{"formula": "anatase TiO2:Sb,N (1 Sb replacing Ti, 1 N replacing O, 8-formula-unit cell)", "case": "energetically preferred among sampled configurations, mechanically free", "xc": "DFT-LDA", "remark": "the same calculation in r2SCAN+rVV10 missed its lab check; these methods wrongly put other TiO2 phases below rutile", "energy relative to rutile [meV per formula unit]": 5.7}
{"formula": "anatase TiO2 supercell of 12 formula units with 4 Mg and 8 Ta substituting for Ti", "case": "energetically preferred among sampled configurations, mechanically free", "xc": "DFT-LDA", "remark": "the same calculation in r2SCAN+rVV10 missed its lab check; these methods wrongly put other TiO2 phases below rutile", "energy relative to rutile [meV per formula unit]": 94.2}
{"formula": "Ti-site co-substituted α-PbO2-type TiO2 (1 Al + 1 P, 8-f.u. cell)", "case": "energetically preferred among sampled configurations, mechanically free", "xc": "DFT (PBEsol)", "remark": "the same calculation in r2SCAN+rVV10 missed its lab check; these methods wrongly put other TiO2 phases below rutile; the α-PbO2-type cell's phonons weren't tested", "energy relative to rutile [meV per formula unit]": -29.9}
{"formula": "brookite TiO2 with 2 Al for Ti and 2 Ta for Ti in 8 formula units", "case": "lowest arrangement found, stress-free", "xc": "DFT (PBEsol)", "remark": "the same calculation in r2SCAN+rVV10 missed its lab check; these methods wrongly put other TiO2 phases below rutile; the brookite cell's phonons weren't tested", "energy relative to rutile [meV per formula unit]": -41.1}